DFT results

PBEsol ΔSCF on r2SCAN+rVV10 geometries gives a surface Co atom (bonded to 9 Co, and to C of the adsorbate; level with the adsorbate-free surface's top heavy atom; one of 2 alike) beside intact adsorbed Mo(C6H6)2 on clean Co(0001) (θ = 1.19 nm⁻²) (remark: its lab check passed, but had no case like this; partly dissociated, with a bond stretched by over 18%; its calibration, in a metal, may not carry over; about the mean of a spin-split line) a Co 2p3/2 binding energy (referenced to the Fermi level, calibrated to one measured line) of 778.18 eV.